Computed values

compound & space group & theory & remark & bulk modulus B [GPa] & lab value \\
\hline
K2AgAuSeS & Cm & r²SCAN & - & 27 & - \\
monoclinic Ta6C5 & #12 & PET-MAD-S 1.6 (machine-learned potential) & - & 222 & - \\
monoclinic Ag7AuGa2Sb & #8 & r²SCAN & - & 92 & - \\
chalcopyrite AgInSe2 & I-42d & LDA & - & 64 & bulk modulus = 42 GPa (chalcopyrite) \\
rhombohedral Ag6Cu & #148 & EAM (force field) & - & 113 & - \\
trigonal Hf2Pd3In & #164 & GGA-PBEsol & - & 157 & - \\
trigonal LiLuTe2 & #164 & PET-MAD-S 1.6 (machine-learned potential) & - & 35 & - \\
Mn3Re3Cd2Ge4 & Cmmm & r²SCAN & - & 136 & - \\
monoclinic Pb6S5Te & #12 & GGA-PBEsol & - & 56 & - \\
monoclinic Ga2Al3Sb4P & #8 & MACE-MPA-0 (machine-learned potential) & - & 55 & - \\
monoclinic Ga4SeSTe4 & #8 & GGA-PBEsol & - & 27 & - \\
monoclinic Ga2Al3Sb2P3 & #8 & MACE-MPA-0 (machine-learned potential) & - & 72 & - \\
monoclinic CsK2NaAu2As2 & #6 & SevenNet-l3i5 (machine-learned potential) & doubtful: it relaxed to a cell whose proportions differ from the given one's by over 8% & 18 & - \\
orthorhombic BaSrCa2Zn2N4 & #38 & r²SCAN & - & 71 & - \\
monoclinic CdIn2SnAs3P & #8 & GGA-PBEsol & - & 58 & - \\
orthorhombic Mg6Ga5Al & #71 & GGA-PBEsol & - & 53 & - \\
AgAu3Hg2O8 & P-1 & MACE-MPA-0 (machine-learned potential) & - & 83 & - \\
orthorhombic TiNb5Ge2 & #38 & PET-MAD-S 1.6 (machine-learned potential) & - & 154 & - \\
rhombohedral KMgZn3Bi3 & #160 & PET-OMat-S (machine-learned potential) & - & 22 & - \\
trigonal Zr4Sb2AsP & #164 & PET-MAD-S 1.6 (machine-learned potential) & - & 108 & - \\
orthorhombic FeCo2B & #33 & PET-OMat-S (machine-learned potential) & - & 214 & - \\
YAgSn2S4 & P2/m & BEEF-vdW & - & 57 & - \\
Sr6Se2Te3S & Cm & PET-OMAD-S (machine-learned potential) & - & 39 & - \\
rhombohedral Pb2Sn2SeTe3 & #166 & PET-OMat-S (machine-learned potential) & - & 39 & - \\
trigonal CoCuAl & #156 & GGA-PBEsol & - & 151 & - \\
orthorhombic Y2Ge3 & #71 & GGA-PBEsol & - & 82 & - \\
trigonal Ba3ZrFe2O9 & #164 & GGA-PBEsol & - & 156 & - \\
monoclinic Mg2CdHgSe4 & #8 & PET-OMat-S (machine-learned potential) & - & 44 & - \\
monoclinic K4AuCuAs2 & #12 & GGA-PBEsol & - & 24 & - \\
tetragonal ordered In0.75Ga0.25N & #121 & MACE-MPA-0 (machine-learned potential) & - & 128 & - \\
monoclinic Hg6Cd2Se3STe4 & #6 & PET-OMat-S (machine-learned potential) & - & 37 & - \\
rhombohedral HgZn2S3 & #160 & GGA-PBEsol & - & 70 & - \\